Simulation summary

| Formula | System | Method | Remark | Result |
|---|---|---|---|---|
| 5-cation-layer unsupported (011) slab of polar Pmn2_1 HfO2 | indexed on a 3.4 × 5.1 × 3.8 Å cell, with 2 H2O taken up on each face per 43 Å² cell, faces named by its polarization as cut | r²SCAN+rVV10 | not checked against measurements; the film left that phase as it relaxed, and what it became depends on the search | percent change in the distance between cation planes 1 and 2 with respect to the bulk (counting from the positively polarized surface) 3.1 %; percent change in the distance between cation planes 2 and 3 with respect to the bulk (counting from the positively polarized surface) 3.5 %; percent change in the distance between cation planes 3 and 4 with respect to the bulk (counting from the positively polarized surface) 3.3 %; percent change in the distance between cation planes 4 and 5 with respect to the bulk (counting from the positively polarized surface) 2.9 % |
| H2 adsorbed on hydroxylated rutile SnO2(110), with 4.7 terminal OH and 4.7 bridging OH per nm² | coverage 0.78 × 10¹⁴ cm⁻², molecular state | r²SCAN+rVV10 | - | smallest interatomic distance between non-bonded adsorbate H and surface H atoms 2.32 Å; largest change in H-H bond length on adsorption 0.003 Å |
| EtNH2 adsorbed on hydroxylated α-Al2O3(0001), with 15.3 bridging OH per nm² | coverage 0.73 × 10¹⁴ cm⁻², molecular state | rev-vdW-DF2//r²SCAN+rVV10 | not checked against measurements | binding energy to the surface (negative if bound) -0.59 eV |
| fluorite-type ScH2 | - | RPBE//rev-vdW-DF2 | not checked against measurements | harmonic formation free energy at 200 °C relative to solid Sc and gaseous H2 at 1 bar -0.336 eV per atom; harmonic formation free energy at 300 °C relative to solid Sc and gaseous H2 at 1 bar -0.287 eV per atom; harmonic formation free energy at 400 °C relative to solid Sc and gaseous H2 at 1 bar -0.237 eV per atom |